DFT results

transition-state theory on optB88-vdW//r2SCAN+rVV10 predicts that H2O adsorbed on a full inhibitor layer of butylphosphonic acid (bound by BuPO3H2 → PC4H10O3* + ½ H2; 5.6 per nm²) on pristine (100) surface of TiN (1.78 nm² supercell, gas pressure 10 Pa) (remark: r2SCAN+rVV10 missed its lab check on layers' densities and losses; its electronic state is in doubt) has a log10 of the fractional coverage of physisorbed or chemisorbed intact molecules in equilibrium with the gas at 250 °C, not counting reactions of -8.0.

transition-state theory on ωB97M-V//r2SCAN+rVV10 gives tetrakis(dimethylamido)hafnium adsorbed on a full inhibitor layer of butyl(dimethylamino)dimethylsilane (bound by SiMe2(nBu)(NMe2) + H* → SiC6H15* + C2H7N; 2.5 per nm²) on OH-terminated amorphous HfO2 (6.7 OH nm⁻²) (1.19 nm² supercell, gas pressure 10 Pa) (remark: not checked against measurements; one patch of a glass that a learned potential made; with estimated vibrations) a log10 of the fractional coverage of physisorbed or chemisorbed intact molecules in equilibrium with the gas at 250 °C, not counting reactions of -7.9.